{"compound": "IrNi7", "space_group": "Fm-3m", "method": "r²SCAN", "remark": "doubtful", "formation energy per atom [eV per atom]": 0.01}
{"compound": "HfVIr6", "space_group": "Fm-3m", "method": "r²SCAN", "theoretical density [g cm⁻³]": 19.64, "mean NN distance [Å]": 2.744, "cell length a [Å]": 7.761, "mean distance d_avg of the 12 nearest atoms from the V site [Å]": 2.744}
{"compound": "NiAg5In4", "space_group": "C2/m", "method": "r²SCAN", "density of states within about 0.2 eV of the Fermi energy [states/eV per atom]": 0.409}
{"compound": "TaIr3", "space_group": "I4/mmm", "method": "HSEsol", "density of states within about 0.2 eV of the Fermi energy [states/eV per atom]": 0.396}
{"compound": "Mn2IrCo2PdAl2", "space_group": "P-4m2", "method": "optPBE-vdW", "total magnetic moment per atom [μB/atom]": 1.12}
{"compound": "NiPt2AgAl4", "space_group": "Pmmm", "method": "MACE-MPA-0 (machine-learned potential)", "remark": "doubtful: it relaxed to a cell whose proportions differ from the given one's by over 8%; without LO-TO splitting", "ω_max(Γ) [cm⁻¹]": 358}
{"compound": "CsNa2As", "space_group": "Fm-3m", "method": "GGA-PBEsol", "min. optical phonon freq. at Γ (imag. as negative) [cm⁻¹]": 62.13, "ne − no": 0.000}
{"compound": "WSi2", "space_group": "Pnma", "observed": "WSi2 (hexagonal, P6222): band gap = 0.4 eV (film, from temperature dependence of resistivity, resistivity versus temperature)", "method": "mBEEF", "calculated electronic band gap [eV]": 0.00}
{"compound": "Cs2CdClI3", "space_group": "Immm", "method": "r²SCAN", "me* [m₀]": 0.46}
{"compound": "Fe3As2O8", "space_group": "P-1", "system": "biaxially strained by +2% in the (001) plane, cell otherwise fixed", "method": "GGA-PBEsol", "density of states within about 0.4 eV of the Fermi energy [states/eV per atom]": 0.540, "spin polarization ratio near the Fermi energy [%]": -98.48, "largest local magnetic moment (spin contribution) [μ_B]": 3.447, "half-trace of the in-plane stress tensor (compression negative) [GPa]": 4.062}
{"compound": "ZrCoSi", "space_group": "Pnma", "system": "(100) plane strained biaxially by +1.5%", "method": "r2SCAN+SOC", "calculated electronic band gap [eV]": 0.00}
{"compound": "Lu2ScAlO6", "space_group": "C2/m", "method": "CAM-B3LYP", "calculated electronic band gap [eV]": 8.75}
{"compound": "BeCu2SiTeSe3", "space_group": "Pm", "method": "PBEsol+D3", "density of states within about 0.4 eV of the Fermi energy [states/eV per atom]": 0.296}
{"compound": "SnSi8C", "space_group": "R3m", "system": "at 9 GPa", "method": "LDA", "density of states within about 0.2 eV of the Fermi energy [states/eV per atom]": 0.160}
{"compound": "CaAuGa6", "space_group": "P4/mmm", "method": "r²SCAN", "cell length a [Å]": 4.408, "unit cell dimension c [Å]": 8.035, "theoretical density [g cm⁻³]": 6.971, "mean NN distance [Å]": 2.651, "shortest Ca–X distance (X in the first shell) [Å]": 3.345, "first-shell Ca bond distance (max.) [Å]": 3.395}
{"compound": "Si3GeSn2", "space_group": "P3m1", "method": "MACE-MPA-0 (machine-learned potential)", "volume [Å³/atom]": 25.5}
{"compound": "CdGaSbS", "space_group": "R3m", "system": "(11-20) plane strained biaxially by -1.5%", "method": "HSE", "calculated electronic band gap [eV]": 0.89}
{"compound": "TaW3C2N2", "space_group": "Cm", "method": "SCAN", "density of states within about 0.2 eV of the Fermi energy [states/eV per atom]": 0.206}
{"compound": "Cu2CdSiS4", "space_group": "I-42m", "method": "HSE", "formation energy per atom [eV per atom]": -0.64}
{"compound": "MoFe2Pt3", "space_group": "P4/mmm", "method": "MACE-MPA-0 (machine-learned potential)", "elastic tensor component C44 [GPa]": 126.5, "Poisson's ratio (Voigt–Reuss–Hill average)": 0.296, "polycrystalline longitudinal sound velocity [km s⁻¹]": 4.986, "aggregate shear-wave velocity VS [km s⁻¹]": 2.683, "elastic Debye temperature θD [K]": 365.5}
{"compound": "RbTaF6", "space_group": "Cmme", "system": "at 2.5 GPa", "method": "rVV10", "cell length a [Å]": 7.339, "lattice constant b [Å]": 9.963, "unit cell dimension c [Å]": 6.605, "theoretical density [g cm⁻³]": 5.231, "mean NN distance [Å]": 2.113}
{"compound": "La2RhIn8", "space_group": "P4/mmm", "method": "optB88-vdW", "density of states within about 0.4 eV of the Fermi energy [states/eV per atom]": 0.436}
{"compound": "MnPt4Ni4", "space_group": "I4/mmm", "method": "GGA-PBEsol", "volume [Å³/atom]": 12.9}
{"compound": "La2Mn2Al2C", "space_group": "C2/m", "system": "FM ordering", "method": "GGA-PBEsol", "volume [Å³/atom]": 18.9}